DFT results

Si0.5Ge0.5(100)-(2×1), with one H on each dimer atom, then modified (H replaced by F: 3.3 per nm²), recoil ejection of SiF from the surface, single trajectory, recoil energy 7.502 eV, whole SiF group kicked along the outward surface normal, 3 Si–Ge bonds to the surface, group's Si atom 1.52 Å below the topmost atom, 1.22 nm² cell, 0 K | r2SCAN molecular dynamics | kinetic energy of the SiF along the normal (at 107.8 fs): 0.98 eV | kinetic energy of the SiF along the normal (at 134.8 fs): 0.72 eV | kinetic energy of the SiF along the normal (at 166.3 fs): 0.54 eV
Cl-passivated Si(111) (one Cl per top-layer Si) after substitution of F for Cl at 7.8 nm⁻², recoil ejection of SiF from the surface, single 7.584 eV recoil event, entire SiF fragment knocked perpendicularly away from the surface, initially held by 3 Si–Si bonds with its Si atom 1.61 Å lower than the highest atom, lateral cell area 1.15 nm², 0 K | r2SCAN molecular dynamics | kinetic energy of the SiF along the normal (at 118.43 fs): 0.89 eV